## aminated monoclinic HfO2(001), with 3.8 bridging NH2 and 3.8 bridging OH per nm², reaction N-H* + ZnEt2 → N-ZnEt* + C2H6 (first ligand exchange), 1.06 nm² supercell
r2SCAN+rVV10 results
TS bond length of the new H-C bond: 1.40 angstrom
TS bond length of the new Zn-N bond: 2.28 angstrom
TS bond length of the scissile N-H bond: 1.41 angstrom
TS bond length of the scissile Zn-C bond: 2.19 angstrom
lower bound on the imaginary frequency of the transition state: 1363 cm-1

## SiO2(101) (α-cristobalite, 4.9 single silanols/nm²), reaction La-O-H* + InMe3 → La-O-InMe2* + CH4 (next cycle's ligand exchange; following O-H* + LaCp3 → O-La(C5H5)2* + CpH and then O-La(C5H5)2* + H2O → O-La(C5H5)(OH)* + CpH and then O-La(C5H5)(OH)* + H2O → O-La(OH)2* + CpH; the grafted La is bonded to two O and two OH of the surface), 1.63 nm² supercell
r2SCAN+rVV10 results
remark: the reference surface relaxed to a lower form; the starting fragment isn't quite the equation's
TS bond length of the new H-C bond: 1.50 angstrom
TS bond length of the new In-O bond: 2.45 angstrom
TS bond length of the scissile O-H bond: 1.16 angstrom
TS bond length of the scissile In-C bond: 2.42 angstrom
lower bound on the imaginary frequency of the transition state: 828 cm-1

## hydroxylated bixbyite Y2O3(111), OH_br density = 3.1 nm⁻² (br = bridging), reaction O-H* + InMe3 → O-InMe2* + CH4 (first ligand exchange), 1.94 nm² surface cell
r2SCAN+rVV10 results
d(H–C) at the TS (bond formed): 1.36 angstrom
d(In–O) at the TS (bond formed): 3.56 angstrom
d(O–H) at the TS (bond cleaved): 1.31 angstrom
d(In–C) at the TS (bond cleaved): 2.53 angstrom
lower bound on the imaginary frequency of the transition state: 1233 cm-1